DFT results

We ran PBEsol on Pb3SiC (Ima2, orthorhombic) and found that its formation energy is 0.5 eV/atom. We ran MS1 on Sc4ZrAu (P4/mmm, tetragonal) (remark: doubtful: it includes the strain energy of another functional's geometry) and found that its formation energy is -0.3 eV/atom. When FePt4PdSb (P4/mmm, tetragonal) is calculated with PBEsol, the formation energy is -0.2 eV/atom. We ran rMS-RPBEl on HfTiW2Si4 (Pmmm) (remark: doubtful: it includes the strain energy of another functional's geometry) and found that its formation energy is -0.1 eV/atom. When ZrMoSi (Pnma, orthorhombic) is calculated with PBEsol, the formation energy is -0.8 eV/atom. We ran PBEsol on Na4TeO5 (I4, tetragonal) and found that its formation energy is -1.5 eV/atom. When TiMnFe2Ir2Al2 (Fmm2, orthorhombic) is calculated with r2SCAN (remark: doubtful: it includes the strain energy of another functional's geometry), the formation energy is -0.5 eV/atom. We ran PET-OMat-S (machine-learned potential) on Zr4CuNi (I422, tetragonal) and found that its formation energy is -0.2 eV/atom.